Calculated properties

KLi2Bi [Pmmn]; DD-RSH-CAM; calculated band gap: 1.02 eV
Al$_{2}$RuW [Ama2]; SevenNet-l3i5 (machine-learned potential) (remark: doubtful: it relaxed to a cell whose proportions differ from the given one's by over 8%; without LO-TO splitting); highest zone-center phonon: 354 cm⁻¹
LaScIn4 [P6/mmm]; SevenNet-0 (machine-learned potential); elastic constant C44: 12.31 GPa; Poisson's ratio (Hill average): 0.417; longitudinal speed of sound in a polycrystal: 2.967 km/s; transverse speed of sound in a polycrystal: 1.117 km/s; elastic Debye temperature: 128.0 K
ScHgRbF$_{6}$ [P312], -1.2% uniaxial strain parallel to [11$\bar{2}$0]; r2SCAN; lowest optical phonon at the zone centre (negative if imaginary): 39.95 cm⁻¹; mean electronic relative permittivity: 2.140; long-wavelength refractive index (mean over directions): 1.463